First-principles data

r²SCAN+U run on SrTmCuFeO₅ (102) in #99 finished: E_surf = 1.1 J m-2
r2SCAN run on Sr₂MgMn₂P₂O₂ (0001) in #164 (remark: may be polar) finished: E_surf = 0.6 J m-2
r2SCAN run on ZnWN2 in P63mc, (10-13) surface finished: E_surf = 2.3 J m-2
r2SCAN run on LiAu₆Sn₉ (10-11) in #156 finished: E_surf = 0.6 J m-2
r²SCAN+rVV10 run on Ni₃Te₄ (101) in #12, no spin finished: E_surf = 0.4 J m-2
r2SCAN run on Fe₉BeAl₁₇ (110) in #107 finished: E_surf = 1.5 J m-2
r²SCAN+rVV10 run on RbBC₇ (100) in #40 (remark: may be polar) finished: E_surf = 0.6 J m-2
r2SCAN run on SrCe₂Se₄ (112) in #122 (remark: may be polar) finished: E_surf = 0.7 J m-2
r2SCAN run on full-Heusler Co₂TiGe (331) finished: E_surf = 2.4 J m-2
r2SCAN run on Be4Ni3Al5O16 in P1, (10-3) surface (remark: may be polar) finished: E_surf = 2.0 J m-2
r2SCAN run on Zr₃Cd₂B₄ (0001) in #160 finished: E_surf = 0.9 J m-2
r2SCAN run on Pb2HgF6 in Cmce, (130) surface finished: E_surf = 0.3 J m-2
r²SCAN+rVV10 run on CsSb in P21/c, (10-2) surface finished: E_surf = 0.2 J m-2
r2SCAN run on Ba₂Fe₃IrAs₄ (010) in #21 finished: E_surf = 0.6 J m-2
r2SCAN run on ZrNiAs₂ (112) in #122, no spin finished: E_surf = 0.0 J m-2
r²SCAN+rVV10 run on Ru₂OBr₂Cl₄ (20-3) in #8 finished: E_surf = 0.2 J m-2
r2SCAN run on Sc₃HfH₈ (130) in #65 finished: E_surf = 1.4 J m-2
r2SCAN run on Co₂B (312) in #140 finished: E_surf = 2.8 J m-2
r2SCAN run on FeIr₃ (112) in #139 finished: E_surf = 2.4 J m-2
r2SCAN run on PtMoO₅ (001) in #14 finished: E_surf = 0.9 J m-2
r²SCAN+rVV10 run on NaZnBi in Pnma, (012) surface finished: E_surf = 0.5 J m-2
r2SCAN run on MnFe₆ (11-22) in #187 finished: E_surf = 2.1 J m-2
r2SCAN run on Li₆LaAs₃ (01-12) in #160 finished: E_surf = 0.6 J m-2
r2SCAN run on FeNi₂Pt₂ (311) in #65 finished: E_surf = 2.0 J m-2